Calculations on a (100) film of KNa2VSe4 (about 11 Å thick (on the ordered crystal's own axes)) with PBEsol yield a lattice constant a of 7.452 Å, a lattice constant b of 8.269 Å, a mean distance to the nearest neighbour of 2.540 Å and a height between the outermost atoms of 10.31 Å.

With r2SCAN, we obtain for Cu substituting for Li in ferroelectric LiTaO3 (R3c) (1 in 14) a lattice constant a of 5.145 Å, a lattice constant c of 13.82 Å, a mean distance from the doped site to its 6 nearest neighbours of 2.396 Å and a change in volume per atom of 0.456 %.